Computed values

Within r²SCAN, an O atom (bonded to 2 Ga and 1 Zn; 3.45 Å from the defect) at an O vacancy holding two H (charge 0; as two H on metals; the missing O was bonded to 2 Ga and 1 Zn; nearest metals Ga at 1.7 Å, Zn at 2.6 Å, Ga at 2.6 Å, Ga at 3.1 Å and Ga at 3.1 Å) in amorphous multicomponent oxide with In, Ga and Zn cations in a mole ratio of 1:2:1 (remark: not checked against measurements; a learned potential made the glass; includes a lasting rearrangement of the glass; with the core hole its sign may differ) is found to have an initial-state O 1s core-level binding energy shift relative to the O average in the defect-free film of 0.34 eV and an O 1s BE shift (initial state only, same atom, defective minus pristine) of 0.08 eV.